DFT results

* C<sub>2</sub>N<sub>2</sub>H<sub>5</sub>Cl (space group Cmc2<sub>1</sub>), sheet, 1 layer: vdW-DF-cx (remark: doubtful) electron affinity (EA) 2.54 eV
* Cu4ZnCdGe2S4Te4 (space group P1): r²SCAN calculated band gap 0.31 eV
* Co<sub>3</sub>Ir<sub>4</sub>Fe (space group I4/mmm), neutral iridium-on-cobalt antisite defect (IrCo) (next to 4 Fe and 8 Ir), 32-atom cell: PBEsol+DMFT largest persistent d-electron local moment in the paramagnet 1.648 μ_B, max. instantaneous d moment 2.326 μ_B
* Mo<sub>4</sub>W<sub>2</sub>Ta<sub>3</sub> (space group P-3m1), substitutional manganese impurity at the tantalum site (MnTa) (14-fold site), 1 in 12: GGA-PBEsol DOS within ~0.4 eV of E<sub>F</sub> 0.493 states/eV per atom
* Sn<sub>2</sub>Al<sub>2</sub>AgLiSe<sub>8</sub> (space group Imm2): r²SCAN ρ 5.206 g cm⁻³, mean NN distance 2.578 Å, lattice parameter a 7.647 Å, length of lattice vector b 7.912 Å, lattice constant c 10.94 Å, mean interatomic distance between silver and its 4 nearest neighbouring atoms 2.582 Å
* FePdNi4 (space group C2/m): EAM (force field) bulk modulus B 152 GPa
* TlAuI6 (space group C2/m): HSE atomic volume 47.7 A^3/atom
* CoSi (space group P2<sub>1</sub>/c), (001) face, 9.0 Å film: HSE E<sub>vac</sub> − E<sub>F</sub> 4.49 eV [measured: CoSi (P213): work function = 4.87 eV (polycrystal)]
* Al<sub>2</sub>InP<sub>2</sub>As (space group Cm), (010) face, 4.0 Å film: r²SCAN valence band maximum below the vacuum level 5.98 eV
* Sn<sub>3</sub>AuCa<sub>3</sub>Ge<sub>2</sub> (space group P-62m), (10-10) face, 6.5 Å film: r²SCAN surface energy σ 0.57 J/m²
* Al<sub>6</sub>Ir<sub>5</sub>CoTa<sub>4</sub> (space group I-42m): SOGGA DOS within ~0.4 eV of E<sub>F</sub> 0.694 states/eV per atom, spin polarisation of the electronic states near the Fermi level -4.33 %, largest local spin magnetic moment μ<sub>spin</sub> 0.865 μ_B
* PtNb<sub>3</sub>S<sub>8</sub> (space group P-3m1): GFN1-xTB (tight binding) DOS within ~0.4 eV of E<sub>F</sub> 0.943 states/eV per atom, maximum phonon frequency at Γ (simulation cell) 324.4 cm^-1
* ordered Cs<sub>0.5</sub>Rb<sub>0.5</sub>ZnP (space group P-3m1): GGA-PBEsol hole conductivity effective mass (directional harmonic mean) 0.185 m0, isotropic shear modulus μ (Hill approximation) 26.83 GPa, Young's modulus (Voigt–Reuss–Hill average) 65.53 GPa, elastic constant C<sub>11</sub> 105.4 GPa, elastic constant C<sub>12</sub> 30.06 GPa
* Ni<sub>2</sub>CaO<sub>5</sub> (space group Pmmn), substitutional platinum impurity at the nickel site (PtNi), 1 in 8: r²SCAN lattice parameter a 3.663 Å, length of lattice vector b 10.58 Å, lattice constant c 5.419 Å, average of the 5 shortest interatomic distances from the doping site 2.023 Å, lattice volume change on a per-atom basis 2.675 %
* Ga<sub>7</sub>PAs<sub>6</sub> (space group R3m): r²SCAN lattice parameter a 3.985 Å, lattice constant c 68.32 Å
* GaCu<sub>4</sub>P<sub>10</sub> (space group R3m), neutral missing phosphorus atom (VP) (site 2 of 4), 30-atom cell: r²SCAN DOS within ~0.4 eV of E<sub>F</sub> 0.232 states/eV per atom
* Cu<sub>4</sub>Au (space group I4/m), (110) face, 8.3 Å film: r²SCAN calculated band gap 0.00 eV
* Pt<sub>3</sub>ZrCa<sub>2</sub>Ge<sub>4</sub> (space group P-4m2): r²SCAN DOS within ~0.4 eV of E<sub>F</sub> 0.418 states/eV per atom
* InKS (space group Cmcm), (001) face, 12.0 Å film: r²SCAN electron affinity (EA) 2.72 eV
* Fe<sub>5</sub>B<sub>2</sub>Si (space group I4/mcm): DFT-LDA DOS within ~0.4 eV of E<sub>F</sub> 1.041 states/eV per atom, spin polarisation of the electronic states near the Fermi level -40.90 %, largest local spin magnetic moment μ<sub>spin</sub> 1.830 μ_B
* Pt<sub>8</sub>Ta (space group I4/mmm), (110) face, 11.8 Å film: HSE calculated band gap 0.00 eV
* Mo<sub>3</sub>Nb<sub>2</sub>Ta (space group Amm2): optB88-vdW DOS within ~0.2 eV of E<sub>F</sub> 0.646 states/eV per atom
* AgAu<sub>4</sub>Mn (space group P4/mmm): r2SCAN+rVV10 (remark: not the ground state) magnetic moment per atom 0.74 Bohr magnetons per atom
* CoPdGe2Si2 (space group R3m), (11-20) surface, 4.0 Å film: GGA-PBEsol surface energy σ 1.21 J/m²
* Ag<sub>3</sub>Au<sub>4</sub> (space group Immm), (110) face, 11.7 Å film: MS-PBEl E<sub>vac</sub> − E<sub>F</sub> 4.78 eV
* ordered Rb<sub>0.8</sub>K<sub>0.2</sub>F (space group Immm), neutral native fluorine interstitial (F<sub>i</sub>), 30-atom cell, from the pure elements: DFT-LDA (remark: doubtful: it includes the strain energy of another functional's geometry) ΔE<sub>f</sub> -0.13 eV
* YHBrI (space group P-3m1), sheet, 3 layers: HSE06+D3 (remark: doubtful) electron affinity (EA) 2.43 eV
* Ir<sub>2</sub>Sc<sub>3</sub>Mg, (110) film, about 9 Å thick (on the ordered crystal's own axes), with Rh for the outermost Ir: HSE E<sub>vac</sub> − E<sub>F</sub> 3.79 eV
* TaPtCuZn (space group F-43m), (110) surface, 13.0 Å film: r²SCAN DOS within ~0.2 eV of E<sub>F</sub> 0.559 states/eV per atom
* InGeS<sub>3</sub>, sheet: r²SCAN valence band maximum below the vacuum level 6.60 eV
* RhScSi<sub>3</sub> (space group Cmmm): PET-OMAD-S (machine-learned potential) isotropic shear modulus μ (Hill approximation) 56.19 GPa, Young's modulus (Voigt–Reuss–Hill average) 146.8 GPa, Voigt-Reuss-Hill Poisson ratio ν<sub>VRH</sub> 0.306, v<sub>L</sub> (polycrystal) 6.494 km/s, isotropic aggregate V<sub>S</sub> 3.433 km/s, Debye temperature from elastic constants 451.8 K
* Sc<sub>2</sub>Ba<sub>2</sub>O<sub>5</sub> (space group Cm), substitutional nitrogen impurity at the oxygen site (NO) (4-fold site), 1 in 20: HSE energy of substitution 5.52 eV